[SevenNet-0 (machine-learned potential)] AgNiAl3 (P3m1, no. 156): formation energy = -0.32 eV/atom